Computed values

Crystal & Symmetry & Case & Theory & Remark & Result \\
\hline
CF/Pt(111) adsorption system & - & - & RPBE//rev-vdW-DF2 & the same calculation in rev-vdW-DF2 missed its lab check & formation energy E_f with respect to gaseous CH4, HF and H2 1.68 eV \\
SrTiO3 with an amorphous structure & - & reaction Ti-O + H2 → Ti-H + H-O of one molecule with one Ti-O bond, 3 typical bonds, averaged & r2SCAN on r2SCAN+rVV10 geometries & barely checked against measurements; a learned potential made the glass; probably about 0.2 eV too low, to judge by coupled cluster on molecules; the search is unsure in glasses with a metal; reducing the cations instead may be far more favourable; at some sites the attacked bond doesn't fully break & E(TS) − E(free molecule) − E(empty glass) 1.83 eV \\
hydroxylated α-cristobalite SiO2(101) (single silanols, 4.9 OH/nm²) & - & band of the Si-O stretch of OH bonded to Si (mixed with the bend of OH bonded to Si; motion of the slab's own bonds; one mode per cell) at the reacting site before the step Hf-O-H* + Zr(NMe2)4 → Hf-O-Zr(NMe2)3* + HNMe2 (earlier: HfCl4 binds at O-H and loses Cl as HCl, then H2O replaces the grafted group's Cl with OH, releasing HCl (three times)), supercell cross-section 1.6 nm² & r2SCAN+rVV10 & - & avg. bond length (stretching bonds) 1.614 Å; longitudinal interatomic force constant (Cartesian IFC) of the bond 28.0 eV/Å²; contribution of the assigned motion to the band 48 % \\
interstitial O near the a-SiO2/a-InGaZnO4 interface (model 2) & - & in amorphous InGaZnO4, 4.0 Å from interface 2, coordinated by 2 In and 1 Zn in charge state +2 and by 2 In and 1 Zn in charge state -2 & DFT-HSE06 & one site in one model; the glass itself may hold the carrier; the defect moves or rebonds away from this site; this method missed its lab check; includes rebonding & E − EV of amorphous InGaZnO4 for the vertical +2 → +1 transition 1.85 eV; E_relax after vertical transition (+2 → +1) 1.42 eV; ΔQ between the relaxed geometries of charge states +2 and +1 5.1 amu^½ Å \\
protolytic equilibrium [Sn(C3H2O4)(H2O)2] ⇌ H⁺ + [Sn(C3H2O4)(OH)]⁻ + H2O in aqueous medium & - & ligand, in any protonation state: malonate & ωB97M-V/SMD//B3LYP-D4 with 12 explicit outer waters & this method missed its lab check; the method's mean absolute error on like measurements is 1.6 log units & acidity constant pK_a at 25 °C 6.1; standard reaction free energy ΔG° at 25 °C 34.9 kJ mol⁻¹ \\
interstitial H near the interface of Al2O3 on cation-terminated In0.5Ga0.5As(001) & - & 0.6 Å into the amorphous Al2O3 from interface 1, the upper cation-terminated (001) face of In0.5Ga0.5As against Al2O3, bonded to 1 O at charge +1, bonded to 1 O at charge -1 & TASK & one site in one model; includes a wider rearrangement of the stack; the H stays a proton, with its electrons on the stack's own atoms; not converged with the cell's size; the same calculation in HSE06 missed its lab check & effective Hubbard correlation energy U of the defect at charge 0 -0.67 eV \\
a-InGaO (In:Ga = 3:1) & - & O atom (bonded to 4 In at 2.17 to 2.24 Å), sample 5, generated by quenching, no defect introduced & HSE06 on r2SCAN geometries & such values missed their lab check; a learned potential made the glass & ¹⁷O quadrupolar coupling constant C_Q 2.17 MHz \\
cubic diamond (carbon) & - & mercury substitutional, charge +1, spin 3/2, about Td symmetry, nucleus: C with 4 C at 1.54 to 1.56 Å, 2.56 Å from the atom with the most spin, mean of 12 alike & PBEsol on HSE06 geometries & - & isotropic ¹³C hyperfine coupling constant 2.66 MHz; anisotropic ¹³C HFC A_aniso (A∥ = A_iso + 2A_aniso) -0.35 MHz; ∫(ρ↑ − ρ↓) dV over the atom's Voronoi cell 0.014 electrons \\
zirconium monocarbide & Fm-3m & silver diffusing by the vacancy mechanism, on the Zr sublattice, in a pair with one Zr vacancy & DFT-r2SCAN & - & QTAIM charge of Ag in the ground-state configuration 0.05 e; Ag magnetic moment in the lowest-energy configuration 0 Bohr magnetons; ΔV_rel (ground state) -1.4 Å³; shortest Ag-C distance in the lowest-energy state 2.37 Å \\
reaction Ta((CH3)3CN)(N(CH3)2)3(NH)* → Ta((CH3)3CN)(N(CH3)2)2(NH)* + N(CH3)2* on N-terminated ε-TaN(10-11) & - & - & r2SCAN+rVV10//rev-vdW-DF2 & this method puts whole depositions too far uphill & ΔE_rxn (species adsorbed separately) -1.45 eV \\
(0001) face of ruthenium with 25% of its hcp hollows filled by oxygen in a 2×2 superstructure & - & C atom (bonded to 3 F, and to Ru of the surface) of intact adsorbed CF3, adsorbed at a surface density of 0.99 × 10¹⁴ per cm² & r2SCAN ΔSCF on r2SCAN+rVV10 geometries & not checked against measurements & EB(C 1s) + Φ(adsorbate-free surface) − EB(C 1s of C bonded to 4 H in gas-phase CH4) 3.33 eV; carbon 1s chemical shift (initial-state part, relative to carbon bonded to 4 H in CH4 vapour, after adding the work function of the surface without adsorbates) 6.68 eV; final-state (FS) term of the C 1s CLS (ref. C bound to 4 H in CH4 gas, adsorbate-free surface WF added) -3.35 eV \\
Zr substituting for Hf at the (100) twin boundary in monoclinic HfO2 & - & charge number 0, interfacial solute concentration of one atom per 1.10 nm^2 & DD-PBE0 & not checked against measurements & min E_seg vs. substitutional solute in bulk HfO2 (E_seg < 0: segregation favored) 0.00 eV \\
melt-quenched amorphous InGaZnO4 (quench rate 270 K/ps) & - & O atom (of a hydroxyl; neighbours Zn at 1.97 Å (which has 4 O), Zn at 2.06 Å (4 O), Ga at 2.10 Å (5 O); H at 0.984 Å; 0.98 Å from the defect) at interstitial H (charge +1; as a hydroxyl; nearest metals Zn at 2.3 Å, Zn at 2.5 Å, Ga at 2.7 Å, Ga at 3.0 Å and In at 3.0 Å) & LAK with a full core hole on r2SCAN geometries & such values missed their lab check; a learned potential made the glass & E_onset(with defect) − E_onset(without defect) for the same atom's O K-edge absorption 2.33 eV; O K-edge absorption centroid shift relative to the same atom without the defect 0.37 eV \\
wurtzite AlN & P63mc & Mg on Al's site next to Y on Al's site, charge 0, spin 1/2, about Cs symmetry, nucleus: N with 4 Al at 1.85 to 1.91 Å, 2.8 Å from the atom with the most spin, mean of 2 alike & DFT-HSE06 & - & net p-electron spin within the atom's projector augmented-wave sphere 0.034 electrons \\
hydrogenated silicon-rich silicon nitride (SRN, a-SiN:H, H atomic fraction 13%) represented by Si52N56H16 & - & reaction Si-N + HBr → Si-Br + H-N of one molecule with one Si-N bond, at one 1.74 Å bond picked for a low transition state and for a low product, with the attacked Si bonded to 2 N and 2 Si, and the leaving N to 1 H and 2 Si at angles of 113° and 138° to the bond & r2SCAN+rVV10 & this method missed its lab check on reaction energies; the glass is a bond-switching model; the attacked bond doesn't fully break & ΔG of reaction at 25 °C, 1 bar per gas -0.04 eV; ΔG of reaction at 400 °C, 1 bar per gas 0.53 eV; ΔG of reaction at 900 °C, 1 bar per gas 1.26 eV \\
Sn-substituted ZnO in the rocksalt structure (cation-site occupancy: 2.08% Sn, 2.08% compensating vacancies) & - & cell and ions relaxed to zero stress, single Zn46SnO48 SQS cell & DFT-PBEsol & the same calculation in r2SCAN+rVV10 missed its lab check & energy difference from the wurtzite phase, E − E_wurtzite 180.9 meV per formula unit \\
magnesia & - & complex formed by fluorine substituting for oxygen and titanium substituting for magnesium, charge 0, spin 3/2, about Cs symmetry, nucleus: O with 5 Mg at 2.00 to 2.11 Å and 1 Ti at 2.22 Å, 2.22 Å from the atom with the most spin, mean of 2 alike & DFT-HSE06 & - & ¹⁷O Fermi contact term -6.92 MHz; anisotropic ¹⁷O hyperfine coupling constant b (A∥ = a + 2b) 1.61 MHz; ¹⁷O NQCC -0.22 MHz; ηQ 0.67; ∫(ρ↑ − ρ↓) dV over the atom's Voronoi cell 0.083 electrons; s-orbital spin population in the atom's PAW sphere 0.002 electrons \\
4H-SiC & P63mc & P on Si's site next to S on C's site, 4H polytype, charge +1, Cs symmetry & PBEsol at r2SCAN's lattice & - & mean P–C distance (defect P to 3 C neighbours) 1.804 Å \\
a-GaZnO (Ga:Zn = 1:2) & - & O atom (bonded to 2 Ga and 2 Zn; 2.89 Å from the defect) at an O vacancy with one H 2.8 Å away (charge -1; as H on metal; the missing O was bonded to 3 Ga; the metals nearest to the vacant site are Ga at 1.5 Å, Ga at 1.6 Å, Ga at 2.5 Å, Zn at 3.3 Å and Zn at 3.7 Å) & DFT-r2SCAN & such values missed their lab check; a learned potential made the glass; metals trap two of the electrons, and in HSE06 such forms are almost never as stable as charge +1 & ¹⁷O quadrupolar coupling constant C_Q -3.27 MHz; asymmetry parameter η of the electric field gradient tensor 0.32 \\
inward C diffusion at the C54 TiSi2(131) surface with Si/Ti termination & - & axes a < b < c, 1.4 C atoms/nm², from its most stable site up to 2.15 Å deep to that 2.15 to 4.3 Å deep & BEEF-vdW + harmonic transition-state theory on rescaled rev-vdW-DF2 geometries and vibrations & not checked against measurements; a host atom moved far off its site & decadic logarithm of the 200 °C rate coefficient in s⁻¹ -2.1; decadic logarithm of the 300 °C rate coefficient in s⁻¹ 0.5; decadic logarithm of the 400 °C rate coefficient in s⁻¹ 2.4 \\
adsorbed Al(CH2CHCH2)Cl2 on Al-terminated NiAl(100) & - & - & rev-vdW-DF2 & - & minimum Al(ads)-Al(surf) bond distance 2.59 Å; d(C_ads–Al_surf), shortest 2.03 Å; d(Cl_ads–Al_surf), shortest 2.36 Å; Al-C bond length of the adsorbed species 2.27 Å; d_max(C-C) within the adsorbate 1.56 Å; Al-H bond length of the adsorbed species 2.01 Å \\
rhodium deposition on Rh(211) by thermal ALD cycles of an (EtCp)Rh(chd) dose, exposure to O2 and a final H2 step & - & doses: 10 Pa for 2 s then 100 Pa for 10 s then 100 Pa for 10 s, with 5 s purges, chd: 1,3-cyclohexadiene & a mean-field microkinetic model on r2SCAN+rVV10//rev-vdW-DF2 (worse than guessing on published processes) & this model missed its lab check; every site acts as a step edge in the model; the precursor already loosens a ligand as it lands; the model has no sink for the precursor's carbon, so any that stays limits growth; saturation is unsure, as dense layers rebuild the surface; the slab's lower magnetic state isn't used; self-limited growth & net growth per cycle (GPC) of Rh at 200 °C 2.8 atoms/nm²; net growth per cycle (GPC) of Rh at 300 °C 2.2 atoms/nm²; net growth per cycle (GPC) of Rh at 400 °C 1.7 atoms/nm² \\
TiO2(001) (anatase, hydroxylated, terminal OH at 4.7 nm⁻²) & - & N atom (bonded to H and 2 C) of intact adsorbed imidazole, adsorbed at a surface density of 0.78 × 10¹⁴ per cm² & r2SCAN+rVV10 & the real surface's full reconstruction is left out & bonded N–H distance 1.01 Å; minimum N–C bond length 1.34 Å; longest N–C bond length 1.38 Å; vertical position with respect to the top non-H surface atom prior to adsorption 2.3 Å \\
initially bare Ge(100), with buckled dimers (p(2×2)), then modified (added Cl: 6.3 per nm²) & - & recoil ejection of GeCl from the surface, kick along the outward normal to the group GeCl as a whole, which has 3 Ge-Ge bonds to the surface and whose Ge lies 2.03 Å below the highest atom, 1.28 nm² cell at 0 K, one trajectory after a recoil of 6.591 eV & r2SCAN molecular dynamics & - & displacement of the most displaced slab atom as the departing GeCl clears the surface 1.20 Å \\